1. orthorhombic ordered Hg0.4Zn0.6S0.4Te0.6 [Imm2], (010) face, 8.5 Å thick film: HSE06 calculated band gap 1.35 eV
2. tetragonal Mg4Zr5 [I4/mmm]: HSE12s calculated band gap 0.00 eV
3. tetragonal NdRh2Ge2 [I4/mmm], (100) face, 4.1 Å thick film: PBEsol+SOC calculated band gap 0.00 eV
4. tetragonal Rb2TiCl4Br2 [I4/mmm], (100) face, 10.7 Å thick film: LDA calculated band gap 1.81 eV
5. hexagonal YErNi6Si4 [P6/mmm]: HSE06 (remark: not the ground state) calculated band gap 0.00 eV
6. orthorhombic La6HfSc2 [Immm]: LAK calculated band gap 0.00 eV
7. monoclinic Au8InSn2 [C2/m]: LDA calculated band gap 0.00 eV
8. PbCl2, (001) surface slab, t ≈ 9 Å, outermost Cl atoms replaced with Br: HSE06@PBE calculated band gap 4.07 eV
9. tetragonal SrRhGa3 [I4mm], (100) face, 8.7 Å thick film: PBEsol calculated band gap 0.00 eV
10. cubic ordered Hf0.5Zr0.5Ir2 [F-43m]: HSE12s calculated band gap 0.00 eV
11. CrAs2 [Cmc21]: r2SCAN+SOC calculated band gap 0.00 eV
12. rhombohedral SnSi3C [R3m], (11-20) face, 7.4 Å thick film: PBEsol (remark: doubtful: the cell isn't fully relaxed) calculated band gap 0.00 eV
13. Ti6Si2C [P-62m]: r2SCAN calculated band gap 0.00 eV
14. tetragonal YGeS [P4/nmm], (101) face, 10.3 Å thick film: HISS+SOC calculated band gap 0.00 eV
15. orthorhombic BaLaNO [Pca2_1], (100) face, 11.1 Å thick film: HISS calculated band gap 1.64 eV
16. tetragonal La2RhAl4Ge2 [I4/mmm], (100) face, 6.4 Å thick film: HSE06 calculated band gap 0.00 eV